First-principles data

| Compound | Space group | System | measured | Functional | Remark | Result |
|---|---|---|---|---|---|---|
| Hf₂Nb₂CN₂ | Imm2, no. 44 | V_N⁰ center (site 1 of 2), 35-atom cell | - | PBEsol | - | mean density of states in a window of roughly ±0.4 eV centred on E_F 0.418 states/eV per atom |
| (110) Hf₄MoPd₃ surface | P4/mmm, no. 123 | 6.9 Å film | - | r2SCAN | - | surface energy σ 1.87 J/m2 |
| (100) TaGeSb surface | P4/nmm, no. 129 | 11.1 Å film | - | HISS+SOC | - | mean density of states in a window of roughly ±0.2 eV centred on E_F 0.367 states/eV per atom |
| Ga₂AlBP₄ | P3m1, no. 156 | V_Ga⁰ center (site 1 of 2), 32-atom cell | - | LDA | doubtful | net μ_spin per cell 1.044 μ_B |
| Y3Bi2S | P-3m1 | (11-20) surface, 8.4 Å film | - | r2SCAN | - | surface energy σ 0.90 J/m2 |
| Sr₂Au₂Sb | P4/mbm, no. 127 | - | - | HSE06 | doubtful: it includes the strain energy of another functional's geometry | E_form -0.76 eV per atom |
| VHf₃TaS₁₀ | P3m1, no. 156 | neutral vanadium-on-Hf antisite defect (site 1 of 3), 45-atom cell, from the pure elements | - | MACE-MPA-0 (machine-learned potential) | doubtful: it includes the strain energy of another functional's geometry | formation energy E_f 2.25 eV |
| Ag₂Ga₂TeSe₃ | Fmm2, no. 42 | - | - | r2SCAN | - | volumetric mass density 5.708 g/cc; average distance from each atom to its closest neighbor 2.515 Å; lattice parameter along the a axis 7.993 Å; b 8.192 Å; c-axis lattice parameter 12.79 Å; avg. distance from Te to its 4 NNs 2.703 Å |
| CaV₂O₅ | Pmmn, no. 59 | N_O center (next to 1 V), 1 in 20 | - | r2SCAN | not the ground state | net μ_spin per cell 7 μ_B; maximum local spin moment 0.779 μ_B |
| In₆Al₂P₅As₃ | P1, no. 1 | Si_Al center (next to 2 As and 2 P), 1 in 4 | - | r2SCAN | - | calculated maximum bandgap in the neighbourhood of the Fermi energy 0.911 eV; calculated energy separation between the highest filled and lowest empty states 0.000 eV |
| BaAg₂InSe₄ | I4̄2m, no. 121 | - | - | r2SCAN | - | lattice parameter along the a axis 7.274 Å; c-axis lattice parameter 8.290 Å; volumetric mass density 5.935 g/cc; average distance from each atom to its closest neighbor 2.718 Å; minimum distance between any two atoms 2.611 Å |
| silver gallium disulfide | Pna2₁, no. 33 | Sb_S center (site 2 of 2), 1 in 16 | - | PBEsol | - | calculated energy separation between the highest filled and lowest empty states 0.160 eV |
| Au₂Ag₈Zn | - | (001)-oriented slab, about 12 Å thick (on the ordered crystal's own axes) | - | PBEsol | - | mean density of states in a window of roughly ±0.2 eV centred on E_F 0.276 states/eV per atom |
| α-silver gallate | R3̄m, no. 166 | Bi_Ag center, 1 in 13 | undoped AgGaO2 (α, R-3m): band gap 2.4 eV | PBEsol | - | calculated maximum bandgap in the neighbourhood of the Fermi energy 0.785 eV; calculated energy separation between the highest filled and lowest empty states 0.000 eV |
| YScPd₄Sn₂ | R3̄m, no. 166 | - | - | PBEsol | - | E_form -0.90 eV per atom |
| NiAg₈ | I4/mmm, no. 139 | Pd_Ag center (next to 10 Ag and 2 Ni), 1 in 24 | - | PBEsol | - | energy of substitution -0.22 eV |
| Hg₂Zn₃S₄Se | I4̄m2, no. 119 | Znᵢ⁰ center, 30-atom cell, from the pure elements | - | PET-OMat-S (machine-learned potential) | - | formation energy E_f 1.57 eV |
| (112̄0) FeCo₃Pd₂ surface | P3m1, no. 156 | 7.8 Å film | - | r2SCAN | - | vacuum work function 4.41 eV |
| Co₂Pd₄Ni₅ | C2/m, no. 12 | - | - | PBEsol | - | volume 12.1 Å³/atom |
| cubic CsCdCl3 | Pm-3m | - | - | r2SCAN | doubtful | direction-averaged hole mass m_h (harmonic mean) 0.628 m_0 |
| InGa₂AlSb₄ | I4̄2m, no. 121 | - | - | r2SCAN | - | calculated maximum bandgap in the neighbourhood of the Fermi energy 0.507 eV; calculated energy separation between the highest filled and lowest empty states 0.507 eV |
| MgAgCl3 | R-3 | - | - | PBEsol | - | volume 21.6 Å³/atom |
| (101̄0) Sc₃IrO surface | R3̄c, no. 167 | 7.0 Å film | - | r2SCAN | - | calculated E_gap 0.00 eV |
| K₂TiAs₂ | Ibam, no. 72 | Nb_Ti center, 1 in 6 | - | r2SCAN | - | net μ_spin per cell 0.998 μ_B; maximum local spin moment 0.371 μ_B |